Formula, Space group, Case, Method, Result
dysprosium thulium nitride Dy₂TmN₃, P3̄m1, -, DFT (r2SCAN), shortest Tm–N bond length 2.41 angstrom; shortest Dy–N bond length 2.44 angstrom
PbCd5Cl12, C2/m, -, r²SCAN+rVV10, ΔE_f -1.41 eV/atom
vanadium nickel antimonide V₆NiSb, Pm3̄, 121Sb Mössbauer spectrum, DFT (r2SCAN), Sb Mössbauer isomer shift with respect to InSb 3.26 mm/s; eQV_zz(Sb) 0.00 mm/s
Cd₂Na₃SbO₆, C2/m, -, DFT (r2SCAN), average electron effective mass 0.32 m0
CuCl, Fm-3m, -, DFT (r2SCAN), Bader partial charge averaged over Cu sites 0.68 e; Bader partial charge averaged over Cl sites -0.68 e
cesium magnesium actinium fluoride Cs₂Mg₃AcF₁₂, R3̄m, -, hybrid DFT (HSE06), theoretical band-gap energy 0.00 eV
Na₂CoC₂O₆, P1̄, -, r²SCAN+U, volume 10.4 A^3/atom
silver palladium fluoride AgPd₂F₅, C2/m, -, r²SCAN shifted to the HSE06 gap, theoretical absorption onset relative to the band gap 0.23 eV; direct absorption edge (α = 10 μm⁻¹) 3.70 eV; α_dir(589 nm) 0.00 per μm; ideal PCE at 0.5 μm absorber thickness (direct transitions only) 9.9 %